| Crystal | Symmetry | Case | Method | Remark | Result |
|---|---|---|---|---|---|
| 3C-carborundum | - | point defect Be_Si, most favourable atomic arrangement for each defect charge | HSE06 | not checked against measurements | relaxation volume (charge state -2, electron reservoir at the VBM) -0.3 Å^3; relaxation volume for q = -2, EF at the CBM 0.5 Å^3; change in formation energy per unit tensile biaxial strain in the (001) plane for charge state -2 with the Fermi level at the valence band maximum 7 meV/%; slope of defect formation energy vs. tensile strain, uniaxial stress along [110], charge -2, Fermi level at the valence band edge 3 meV/% |
| Ir (iridium) | - | nearest-neighbor v_Ir–Re_Ir pair, ground-state configuration along the migration path | r²SCAN | a rival form or path lies close; the same calculation in PBEsol missed its lab check | defect relaxation volume -5.1 Å^3 |
| MgO (magnesium monoxide) | - | nearest-neighbor v_O–Cl_O pair, ground-state configuration along the migration path | DD-r2SCAN | a rival form or path lies close; not checked against measurements | relaxation volume (charge state +1, electron reservoir at the VBM) 15.1 Å^3; relaxation volume for q = +1, EF at the CBM 25.5 Å^3 |
| fluorite-type cobalt disilicide | Fm-3m, cubic | point defect Mn_Co | RPBE | not checked against measurements | defect relaxation volume 3.9 Å^3; local magnetic moment on the solute atom 1.5 μB; change in total magnetic moment due to the defect 1.8 μB; dE_f/dε for biaxial strain in the (001) plane, tension positive -31 meV/%; strain coefficient of the formation energy for uniaxial stress along [100], tension positive -10 meV/% |
| hexagonal Al3Ir | P6_3/mmc, hexagonal | point defect Al_Ir | r²SCAN | the crystal distorts easily, so it may depend on the cell; may depend on the cell's size | Ω_rel (supercell size: 144 sites) 3.6 Å^3 |
| β-gallia | C2/m, monoclinic | nearest-neighbor Ti_Ga–C_O pair, most favourable atomic arrangement for each defect charge | r²SCAN | not checked against measurements | relaxation volume (charge state +1, electron reservoir at the VBM) 5.9 Å^3; relaxation volume for q = +1, EF at the CBM 13.1 Å^3; change in formation energy per unit tensile biaxial strain in the (001) plane for charge state +1 with the Fermi level at the valence band maximum -230 meV/%; slope of defect formation energy vs. tensile strain, uniaxial stress along [100], charge +1, Fermi level at the valence band edge -101 meV/% |
| HfO2 | Pca21 | W on Hf's site, in its lowest form at each charge | r²SCAN | not checked against measurements | relaxation volume (charge state +1, electron reservoir at the VBM) -4.1 Å^3; relaxation volume for q = +1, EF at the CBM -2.4 Å^3 |
| AlN (aluminium nitride) | - | point defect Na_Al, most favourable atomic arrangement for each defect charge | r²SCAN | not checked against measurements | relaxation volume (charge state -1, electron reservoir at the VBM) 9.5 Å^3; relaxation volume for q = -1, EF at the CBM 2.8 Å^3; change in formation energy per unit tensile biaxial strain in the (001) plane for charge state -1 with the Fermi level at the valence band maximum -302 meV/%; strain derivative of the defect formation energy for uniaxial stress along [100] (tensile strain positive), charge state -1, EF at the VBM, minimum over defect orientations -123 meV/%; maximum strain derivative of the defect formation energy over orientations, uniaxial tension along [100], charge state -1, Fermi level at the VBM -100 meV/% |
| cubic Al (aluminium) | Fm-3m, cubic | substitutional Hf on the Al site at the (111) intrinsic stacking fault | r2SCAN (VASP) | - | relaxation volume Ω_rel in the bulk-like region distant from the fault 7.4 Å^3 |
| alpha-quartz silicon(IV) oxide | - | point defect As_O, most favourable atomic arrangement for each defect charge | HSE06 | not checked against measurements | defect relaxation volume for q = 0 30.5 Å^3 |
| Ge (germanium) | - | nearest-neighbor O_i–F_i pair, most favourable atomic arrangement for each defect charge | DD-r2SCAN | - | relaxation volume (charge state +1, electron reservoir at the VBM) 25.5 Å^3; relaxation volume for q = +1, EF at the CBM 33.3 Å^3; lower bound over defect orientations of the formation energy change per unit tensile biaxial strain in the (001) plane, charge +1, Fermi level at VBM -157 meV/%; upper bound over defect orientations of the formation energy change per unit tensile biaxial strain in the (001) plane, charge +1, Fermi level at VBM -145 meV/%; strain derivative of the defect formation energy for uniaxial stress along [110] (tensile strain positive), charge state +1, EF at the VBM, minimum over defect orientations -110 meV/%; maximum strain derivative of the defect formation energy over orientations, uniaxial tension along [110], charge state +1, Fermi level at the VBM -31 meV/% |
| GaN (gallium mononitride) | - | nearest-neighbor v_N–O_N pair, most favourable atomic arrangement for each defect charge | r²SCAN | not checked against measurements | relaxation volume (charge state +1, electron reservoir at the VBM) -0.8 Å^3; relaxation volume for q = +1, EF at the CBM 4.9 Å^3; change in formation energy per unit tensile biaxial strain in the (001) plane for charge state +1 with the Fermi level at the valence band maximum 9 meV/%; strain derivative of the defect formation energy for uniaxial stress along [100] (tensile strain positive), charge state +1, EF at the VBM, minimum over defect orientations -13 meV/%; maximum strain derivative of the defect formation energy over orientations, uniaxial tension along [100], charge state +1, Fermi level at the VBM 36 meV/% |
| bixbyite indium sesquioxide | - | point defect Tc_In, most favourable atomic arrangement for each defect charge | DD-r2SCAN | not checked against measurements | relaxation volume (charge state +3, electron reservoir at the VBM) 0.9 Å^3; relaxation volume for q = +3, EF at the CBM 17.9 Å^3 |
| monoclinic HfZrO4 (hafnium zirconate) | Pc, monoclinic | nearest-neighbor v_Hf–F_O pair, chemically ordered alloy, most stable configuration at every charge state | HSE06 | not checked against measurements | relaxation volume (charge state -3, electron reservoir at the VBM) 7.4 Å^3; relaxation volume for q = -3, EF at the CBM 2.1 Å^3; change in formation energy per unit tensile biaxial strain in the (001) plane for charge state -3 with the Fermi level at the valence band maximum -74 meV/%; slope of defect formation energy vs. tensile strain, uniaxial stress along [100], charge -3, Fermi level at the valence band edge 31 meV/% |
| Mo (molybdenum) | - | point defect C_i, ground-state configuration along the migration path | GGA-PBEsol | this method missed its lab check | defect relaxation volume 8.1 Å^3 |
| Si2N2O | Cmc21 | interstitial Ge, in the lowest form on its migration path | GGA-PBEsol | not checked against measurements | relaxation volume (charge state +2, electron reservoir at the VBM) -2.1 Å^3; relaxation volume for q = +2, EF at the CBM 18.7 Å^3 |
| Au (gold) | - | point defect H_i, ground-state configuration along the migration path | r²SCAN | the same calculation in PBEsol missed its lab check | defect relaxation volume 4.7 Å^3 |
| ε-cobalt monosilicide | - | point defect Cd_Co | RPBE | not checked against measurements | defect relaxation volume 12.8 Å^3; dE_f/dε for biaxial strain in the (001) plane, tension positive -199 meV/%; strain coefficient of the formation energy for uniaxial stress along [100], tension positive -71 meV/% |
| diamond (carbon) | - | point defect Cr_i, ground-state configuration along the migration path | GGA-PBEsol | a rival form or path lies close; the same calculation in r2SCAN missed its lab check | defect relaxation volume for q = 0 17.0 Å^3 |
| hexagonal La2O3 | P-3m1 | Co on La's site, in its lowest form at each charge | HSE06 | not checked against measurements | relaxation volume (charge state -1, electron reservoir at the VBM) -0.9 Å^3; relaxation volume for q = -1, EF at the CBM -1.7 Å^3 |
| Nb (columbium) | - | nearest-neighbor v_Nb–Si_Nb pair, ground-state configuration along the migration path | r²SCAN | the same calculation in PBEsol missed its lab check | defect relaxation volume -13.9 Å^3 |
| Cu | Fm-3m | Mo on Cu's site | GGA-PBEsol | this method missed its lab check | defect relaxation volume 5.4 Å^3; dE_f/dε for biaxial strain in the (111) plane, tension positive -72 meV/%; strain coefficient of the formation energy for uniaxial stress along [100], tension positive -10 meV/% |
| NiSi2 | Fm-3m | Ge on Si's site next to a vacancy of Si, in the lowest form on its migration path | r²SCAN | not checked against measurements | defect relaxation volume -7.9 Å^3 |
| rutile tin(IV) oxide | P4_2/mnm, tetragonal | nearest-neighbor v_Sn–v_O pair, most favourable atomic arrangement for each defect charge | HSE06 | not checked against measurements | relaxation volume (charge state -1, electron reservoir at the VBM) 6.7 Å^3; relaxation volume for q = -1, EF at the CBM -2.1 Å^3 |
| AlAs (aluminium arsenide) | - | nearest-neighbor H_i–H_i pair, most favourable atomic arrangement for each defect charge | r²SCAN | not checked against measurements | defect relaxation volume for q = 0 5.0 Å^3; lower bound over defect orientations of the formation energy change per unit tensile biaxial strain in the (001) plane, defect charge 0 -37 meV/%; largest (most positive or least negative) strain derivative of the formation energy among defect orientations, (001) biaxial tension, q = 0 -19 meV/%; strain sensitivity of the defect formation energy under [110] uniaxial tensile stress, signed minimum over orientations (q = 0) -18 meV/%; highest slope of formation energy vs. tensile strain among defect orientations, uniaxial stress along [110], charge 0 -9 meV/% |
| bcc elemental tantalum | - | point defect Zr_Ta | RPBE | the same calculation in PBEsol missed its lab check | defect relaxation volume 4.0 Å^3; dE_f/dε for biaxial strain in the (110) plane, tension positive -46 meV/%; strain coefficient of the formation energy for uniaxial stress along [100], tension positive -11 meV/% |
| Rh | Fm-3m | W on Rh's site next to a vacancy of Rh, in the lowest form on its migration path | r²SCAN | a rival form or path lies close; the same calculation in PBEsol missed its lab check | defect relaxation volume -3.0 Å^3 |
| monoclinic InGaZnO4 (indium gallium zinc oxide) | P2/m, monoclinic | nearest-neighbor v_O–v_In pair, ordered cation distribution, stable (not metastable) configuration for each charge state | DD-r2SCAN | not checked against measurements | relaxation volume (charge state -1, electron reservoir at the VBM) 2.4 Å^3; relaxation volume for q = -1, EF at the CBM -1.3 Å^3; change in formation energy per unit tensile biaxial strain in the (001) plane for charge state -1 with the Fermi level at the valence band maximum 26 meV/%; slope of defect formation energy vs. tensile strain, uniaxial stress along [100], charge -1, Fermi level at the valence band edge 46 meV/% |
| rock-salt zirconium(III) nitride | - | point defect H_i, ground-state configuration along the migration path | RPBE | not checked against measurements | defect relaxation volume 3.1 Å^3 |
| CuAu-I ordered InGaAs2 | - | point defect Si_In, chemically ordered alloy, most stable configuration at every charge state | DD-r2SCAN | not checked against measurements | relaxation volume (charge state +1, electron reservoir at the VBM) -13.1 Å^3; relaxation volume for q = +1, EF at the CBM 2.8 Å^3; change in formation energy per unit tensile biaxial strain in the (001) plane for charge state +1 with the Fermi level at the valence band maximum 3 meV/%; slope of defect formation energy vs. tensile strain, uniaxial stress loading along tetragonal [100], charge +1, Fermi level at VBM 1 meV/% |
| zinc-blende boron nitride | - | vanadium at the B position, most favourable atomic arrangement for each defect charge | r²SCAN | not checked against measurements | relaxation volume (charge state -1, electron reservoir at the VBM) 12.3 Å^3; relaxation volume for q = -1, EF at the CBM 11.8 Å^3; change in formation energy per unit tensile biaxial strain in the (001) plane for charge state -1 with the Fermi level at the valence band maximum -473 meV/%; strain derivative of the defect formation energy for uniaxial stress along [110] (tensile strain positive), charge state -1, EF at the VBM, minimum over defect orientations -257 meV/%; maximum strain derivative of the defect formation energy over orientations, uniaxial tension along [110], charge state -1, Fermi level at the VBM -219 meV/% |
| orthorhombic TiSi2 (titanium disilicide) | Cmcm, orthorhombic | point defect C_i | r²SCAN | - | Ω_rel (supercell size: 216 sites) 10.7 Å^3; distance from the point-defect atom to the closest silicon atom 1.89 Å; Bader charge of the C defect atom -2.61 e |